When the (100) surface of Hf2Sn [I4/mcm] (13.6 Å film) is calculated with PET-OMAD-S (machine-learned potential), the surface energy is 2.0 J/m².
When the (010) surface of Zr5TiZn6 [Cmmm] (6.9 Å film) is calculated with GGA-PBEsol, the surface energy is 1.9 J/m².
We ran r²SCAN on ScHfGe4 (110) [Amm2] (8.0 Å thick) and found that its surface energy is 1.3 J/m².
When the (100) surface of Li2ZnSiS4 [I-4] (11.1 Å film) is calculated with HSE06, the surface energy is 0.6 J/m².
We ran PET-OMAD-S (machine-learned potential) on AuAl (010) [Pnma] (7.0 Å thick) and found that its surface energy is 1.2 J/m².
We ran GAM on Fr2ThI6 (10-10) [P-3m1] (14.5 Å thick) and found that its surface energy is 0.1 J/m².
We ran r²SCAN on TaTi2O6 (11-20) [P-31m] (9.9 Å thick) and found that its surface energy is 1.1 J/m².
We ran r²SCAN on Mg2In3 (10-11) [R-3m] (11.5 Å thick) and found that its surface energy is 0.6 J/m².
When CaIn2Ir4Sn4 (001) [I-42m] (14.5 Å thick) is calculated with optB88-vdW (remark: doubtful: it includes the strain energy of another functional's geometry), the surface energy is 1.4 J/m².
We ran LDA on Al2Te3 (010) [Cc] (6.3 Å thick) (remark: doubtful: it includes the strain energy of another functional's geometry) and found that its surface energy is 0.4 J/m².
When WCr3 (110) [Fm-3m] (10.3 Å thick) is calculated with r²SCAN, the surface energy is 3.5 J/m².
We ran r2SCAN+D3(BJ)-ATM on BaPtZn3 (010) [Cmc21] (12.0 Å thick) and found that its surface energy is 0.8 J/m².
We ran PET-OMat-S (machine-learned potential) on SrIn2Bi (001) [Pmmn] (15.2 Å thick) and found that its surface energy is 0.4 J/m².
When Sc6FeSe2 (10-10) [P-62m] (6.3 Å thick) is calculated with vdW-DF3-opt2 (remark: doubtful: it includes the strain energy of another functional's geometry), the surface energy is 0.9 J/m².
We ran PET-OMat-S (machine-learned potential) on SrPdSb (11-20) [P-6m2] (4.5 Å thick) and found that its surface energy is 0.7 J/m².
We ran GGA-PBEsol on SrMg3SnN4 (010) [Cm] (5.2 Å thick) and found that its surface energy is 1.6 J/m².
When the (11-20) surface of Ni2Au3CuSn6 [P-31m] (10.7 Å film) is calculated with vdW-DF-cx (remark: doubtful: it includes the strain energy of another functional's geometry), the surface energy is 1.1 J/m².
When cubic elpasolite Cs2KInCl6 (110) (7.7 Å thick) is calculated with HSEsol+SOC (remark: doubtful: it includes the strain energy of another functional's geometry), the surface energy is 0.1 J/m².
We ran PET-OMAD-S (machine-learned potential) on the (100) surface of CaRuSn [P4/nmm] (11.3 Å film) and found that its surface energy is 1.2 J/m².
When V4NiGa (010) [Cmmm] (6.2 Å thick) is calculated with HSE06 (remark: doubtful: it includes the strain energy of another functional's geometry), the surface energy is 3.8 J/m².
When the (10-10) surface of D019 WIr3 [P63/mmc] (9.5 Å film) is calculated with r2SCAN+D3(BJ)-ATM, the surface energy is 3.4 J/m².
We ran GGA-PBEsol on Zr4AuIn3 (110) [P4/mmm] (6.6 Å thick) and found that its surface energy is 1.5 J/m².
We ran r²SCAN on the (10-10) surface of Sr6ZnBi2 [P-62m] (7.6 Å film) and found that its surface energy is 0.4 J/m².
We ran r2SCAN+SOC on ZrAgAl (001) [Cmcm] (10.8 Å thick) and found that its surface energy is 1.5 J/m².